{"compound": "zircon VLuO₄", "system": "neutral missing lutetium atom, μ_Lu at the Lu-rich limit", "method": "r2SCAN", "E_f (unrelaxed) [eV]": 17.11}
{"compound": "Hg2Ni2OF6", "space_group": "Fd-3m", "method": "r2SCAN+U", "principal component of the electric field gradient at the mercury site [×10²¹ V/m²]": -28.7, "mercury electric field gradient (EFG) asymmetry parameter": 0.00, "Hg quadrupolar coupling magnitude [MHz]": 269, "Hg NQR frequency ν_NQR (highest line) [MHz]": 134, "principal component of the electric field gradient at the nickel site [×10²¹ V/m²]": 0.161, "nickel electric field gradient (EFG) asymmetry parameter": 0.31}
{"compound": "Mn₃Sc₂Si", "space_group": "P6₃/mmc", "method": "r2SCAN with spin–orbit coupling", "μ_orb of Sc (spins ∥ b) [μB]": -0.001, "μ_orb of Mn (spins ∥ b) [μB]": 0.009, "local orbital moment on Sc for spin quantisation along the c axis [μB]": 0.002, "local orbital moment on Mn for spin quantisation along the c axis [μB]": 0.010}
{"compound": "Ta2NiIr", "space_group": "P4/mmm", "system": "193Ir Mössbauer spectrum", "method": "r2SCAN", "ΔEQ(Ir) [mm/s]": -1.66, "principal component of the electric field gradient at the iridium site [×10²¹ V/m²]": -10.7, "iridium electric field gradient (EFG) asymmetry parameter": 0.00}
{"compound": "ZrFe4Al8", "space_group": "I4/mmm", "method": "r2SCAN with spin–orbit coupling", "local orbital moment on Zr for spin quantisation along the c axis [μB]": -0.014, "local orbital moment on Fe for spin quantisation along the c axis [μB]": 0.047, "orbital moment per Zr atom (M ∥ a) [μB]": -0.015, "orbital moment per Fe atom (M ∥ a) [μB]": 0.045}
{"compound": "Y2Co3IrP4", "space_group": "P-4m2", "system": "193Ir Mössbauer spectrum", "method": "r2SCAN", "ΔEQ(Ir) [mm/s]": -1.78, "principal component of the electric field gradient at the iridium site [×10²¹ V/m²]": -11.5, "iridium electric field gradient (EFG) asymmetry parameter": 0.07}
{"compound": "cubic ZnSe", "system": "titanium at the zinc position", "method": "DD-RSH-CAM", "remark": "this method failed its lab check on such levels", "transition level ε(+1/+2) measured from the VBM [eV]": 0.34, "transition level ε(0/+1) measured from the VBM [eV]": 1.61, "transition level ε(0/+1) measured down from the CBM [eV]": 1.45, "measured": "ZnSe (F-43m): defect level above the valence band = 1.75 eV (for Ti, donor (0/+), substitutional on cation site)"}
{"compound": "Pd₂NiMn", "space_group": "P4/mmm", "method": "r2SCAN with spin–orbit coupling", "MAE/V [MJ/m³]": 0.36, "magnetic anisotropy energy (MAE) [meV per magnetic atom]": 0.062, "magnetic anisotropy field HK [T]": 0.80, "dimensionless magnetic hardness (κ)": 0.60, "theoretical maximum energy product [kJ/m³]": 254}